Calculated properties

InLa3Ge [Fmm2] was studied in r²SCAN, where its ρ equals 6.43 g/cm^3, its E_compound − E_competing phases equals 8 meV per atom, its E_coh per atom equals 4.35 eV atom⁻¹ and its N(E_F) equals 0.56 per eV per atom.

Within r²SCAN+rVV10, ZnPrSbO [P4/nmm] is found to have a ρ of 6.86 g/cm^3 and an E_compound − E_competing phases of -59 meV per atom.

silver ditungstate (Ag2W2O7) [P-1] was studied in r²SCAN, where its ρ equals 7.68 g/cm^3, its E_compound − E_competing phases equals -7 meV per atom and its E_coh per atom equals 5.52 eV atom⁻¹.

In the lab, Bi2Se3 (R-3m) shows a density of 7.4 g/cm³ (trigonal). α-bismuth selenide was studied in SCAN, where its ρ equals 7.31 g/cm^3.

Measurements on Ca2Si2O5(OH)2·H2O (Fdd2) find a density of 2.69 g/cm³ (suolunite, calculated from X-ray cell). Within r²SCAN, suolunite (Ca2Si2O5(OH)2·H2O) is found to have a ρ of 2.72 g/cm^3, an E_compound − E_competing phases of -1 meV per atom and an E_coh per atom of 5.29 eV atom⁻¹.

Within r²SCAN, HP-SnPdLa is found to have a ρ of 8.38 g/cm^3, an E_compound − E_competing phases of -46 meV per atom, an E_coh per atom of 4.75 eV atom⁻¹ and a N(E_F) of 0.24 per eV per atom.

In4K2O7 [P-31m] was studied in r²SCAN, where its ρ equals 5.43 g/cm^3, its E_compound − E_competing phases equals 58 meV per atom and its E_coh per atom equals 4.17 eV atom⁻¹.

GaCd2CuTe4 [I-4] was studied in r²SCAN, where its ρ equals 5.81 g/cm^3, its E_compound − E_competing phases equals 13 meV per atom and its E_coh per atom equals 2.69 eV atom⁻¹.

Within r²SCAN, MgPtBi [F-43m] is found to have a ρ of 10.53 g/cm^3, an E_coh per atom of 3.83 eV atom⁻¹ and a N(E_F) of 0.37 per eV per atom.

Au2CdF8 [P4/mcc] was studied in r²SCAN, where its ρ equals 6.40 g/cm^3, its E_compound − E_competing phases equals -64 meV per atom and its E_coh per atom equals 2.94 eV atom⁻¹.

Within r²SCAN+rVV10, AgGaI4 [I-4] is found to have a ρ of 4.95 g/cm^3, an E_compound − E_competing phases of -27 meV per atom and an E_coh per atom of 2.48 eV atom⁻¹.

Within r²SCAN, Al4RhLa2Ge2 [I4/mmm] is found to have a ρ of 5.61 g/cm^3, an E_compound − E_competing phases of 3 meV per atom, an E_coh per atom of 4.76 eV atom⁻¹ and a N(E_F) of 0.36 per eV per atom.